Simulation summary

1. BeHg3Te4 [I-42m]: PET-OMAD-S (machine-learned potential) volume 30.8 Å³/atom
2. MgLa2Co2 [P4/mbm], Al-for-Co substitution, 1 in 12: PBEsol (remark: doubtful: the cells may be in different spin or electronic states, so their differences needn't come from the stated change) substitutional energy -0.54 eV
3. Y2BiTe [R-3m], (11-20) face, 10.9 Å film: AM05 (remark: doubtful: it includes the strain energy of another functional's geometry) surface energy per unit area 0.88 J/m2
4. Ba2GaBi5 [I4mm]: PBEsol lattice parameter a 6.966 Å, lattice constant c 10.54 Å
5. AgInS2 [Pna21], (100) surface, 14.0 Å film: HSEsol E_vac − E_CBM 4.67 eV
6. TaIr [Pmma], vanadium-for-Ir substitution (site 1 of 2), 1 in 12: PBEsol density of states within about 0.4 eV of the Fermi energy 0.801 states/eV per atom
7. SnPt3S8 [P-3m1]: r2SCAN+D3(BJ)-ATM+SOC volume 20.2 Å³/atom
8. MoSeTe [Imm2], Bi substituting for Se (site 2 of 2), 1 in 8: HSE06 (remark: doubtful: it includes the strain energy of another functional's geometry) substitutional energy 2.19 eV